Computed values

ωB97M-V//r²SCAN+rVV10 predicts that the reaction Y* + 3 F* + CH3OH(g) → Y vacancy + YF2(OCH3)(g) + HF(g) at a top Y atom (originally bonded to 8 F) on YF3(010) (1.66 nm² cell) (remark: r2SCAN+rVV10 missed its lab check on which materials etch) has an energy of the overall reaction per atom removed of 7.20 eV.